- Al7BN8 (space group Cm), Gd on B's site, an ordered alloy: r²SCAN with HSE06 band edges + a polaron self-interaction correction (remark: the carriers may be the host's own; the host's gap may be too narrow; 4f levels left out) (+1/0) thermodynamic transition level above the valence band edge 0.19 eV, (+1/0) thermodynamic transition level below the conduction band edge 4.90 eV